First-principles data

Formula & Case & Functional & Remark & Thermochemical threshold E$_{th}$(0 K) [eV] \\
\hline
the gas-phase dissociative electron attachment e⁻ + BH2(vinyl) → BH(vinyl)⁻ (rearranged) + H & - & ωB97M-V//ωB97X-D3(BJ) & not checked against measurements & 2.11 \\
gas-phase dissociative ionization e⁻ + C6F12O → i-C3F7⁺ + CF3CF2CO + 2 e⁻ & parent molecule: perfluoro(2-methyl-3-pentanone) & PBE0-D3(BJ)//ωB97X-D3(BJ) & - & 13.06 \\
gas-phase dissociative ionization e⁻ + CuMe2 → CuMe + CH3⁺ + 2 e⁻ & - & r²SCAN-D4//ωB97X-D3(BJ) & not checked against measurements; the double hybrid and the other functionals disagree & 11.56 \\
gas-phase dissociative electron attachment e⁻ + In(allyl)Me2 → InMe2 + allyl⁻ & - & B2GP-PLYP-D3(BJ)//ωB97X-D3(BJ) & not checked against measurements & 1.63 \\
gas-phase dissociative electron attachment e⁻ + ZnEt(NH2) → ZnEt⁻ + NH2 & - & CCSD(T)//ωB97X-D3(BJ) & not checked against measurements & 2.87 \\
SiH$_3$O⁺ (isomerized) + Si + 2e⁻ channel in electron-impact ionization of gas-phase Si(OSiH$_3$) & - & B2GP-PLYP-D3(BJ)//ωB97X-D3(BJ) & not checked against measurements & 11.37 \\
gas-phase ion-pair dissociation e⁻ + SiCl$_4$ → SiCl$_3$⁺ + Cl⁻ + e⁻ & - & B2GP-PLYP-D3(BJ)//ωB97X-D3(BJ) & not checked against measurements & 8.92 \\
gas-phase dissociative electron attachment e⁻ + MgCl(OEt) → Mg(OEt) + Cl⁻ & - & CCSD(T)//ωB97X-D3(BJ) & not checked against measurements & 1.27 \\
the gas-phase ion-pair formation e⁻ + Zr(O)H → ZrH⁺ + O⁻ + e⁻ & - & B2GP-PLYP-D3(BJ)//ωB97X-D3(BJ) & not checked against measurements & 13.29 \\
the gas-phase dissociative ionization e⁻ + SiMe2F(NHSiMe3) → SiMeF(NHSiMe3) + CH3⁺ + 2 e⁻ & - & PBE0-D3(BJ)//ωB97X-D3(BJ) & not checked against measurements & 13.92 \\
the gas-phase dissociative electron attachment e⁻ + SiH2(SH) → SiH(SH) + H⁻ & - & CCSD(T)//ωB97X-D3(BJ) & not checked against measurements & 1.54 \\
the gas-phase dissociative electron attachment e⁻ + ZnHBr → ZnH + Br⁻ & - & B2GP-PLYP-D3(BJ)//ωB97X-D3(BJ) & not checked against measurements & 0.80 \\
gas-phase electron–PdOCl collision process yielding the PdCl⁺ fragment ion, a neutral O atom and 2 free electrons & - & PBE0-D3(BJ)//ωB97X-D3(BJ) & not checked against measurements & 12.21 \\
the gas-phase dissociative electron attachment e⁻ + CrF5 → CrF4⁻ + F & - & r²SCAN-D4//ωB97X-D3(BJ) & not checked against measurements & -0.74 \\
the gas-phase dissociative electron attachment e⁻ + RhCl(PF3)2 → Rh(PF3)2⁻ + Cl & - & ωB97M-V//ωB97X-D3(BJ) & not checked against measurements & 1.22 \\
the gas-phase dissociative electron attachment e⁻ + HfCl(NH2)3 → HfCl(NH2)2⁻ + NH2 & - & CCSD(T)//ωB97X-D3(BJ) & not checked against measurements & 3.85 \\